Computed values

At the r²SCAN+rVV10 level, HexSH adsorbed on α-cristobalite SiO2(101) with 4.9 single silanols per nm² (not dissociated, surface concentration 0.61E14 cm-2) shows a shortest hydrogen bond (O-H···S, from the surface's H to the acceptor) of 2.22 Å and a largest change in S-C bond length on adsorption of 0.010 Å.